{"formula": "Ge4SSe3", "sg": "Pm", "case": "+3.6% uniaxial strain along [100]", "xc": "rVV10", "remark": "without LO-TO splitting", "highest-frequency Γ mode without LO–TO splitting [1/cm]": 274}